r²SCAN+rVV10 gives the band of the rock of CH3 bonded to N (mixed with the antisymmetric deformation of CH3 bonded to N; the highest in wavenumber of 3 such; 2 modes per cell) at the reacting site after the step O-Mo(NMe2)3* → O-MoH(NMe2)2* + MeN=CH2 (earlier: Mo(NMe2)4 binds at O-H and loses NMe2 as HNMe2) on α-cristobalite SiO2(101) with a single-silanol density of 4.9 nm⁻² (cell area 1.6 nm²) (remark: such values missed their lab check in r2SCAN+rVV10; the product may have lower forms) a harmonic frequency ω of the band's lowest-frequency mode of 1250 1/cm and a harmonic frequency ω of the band's highest-frequency mode of 1282 1/cm.